Computed values

formula	symmetry	system	method	remark	ΔH_f [eV atom⁻¹]
trigonal ZrSiC₂	P3m1, #156	P3m1 ordering, 38% unlike pairs	PBEsol	-	-0.01
tetragonal SbNbO₄	P4/mmm, #123	-	PBE	doubtful: it includes the strain energy of another functional's geometry	-1.78
alpha-Eu₂GeS₄	-	-	PBE+U	-	-1.67
orthorhombic Ba₂ZrTiO₆	Pmm2, #25	-	r2SCAN	-	-3.55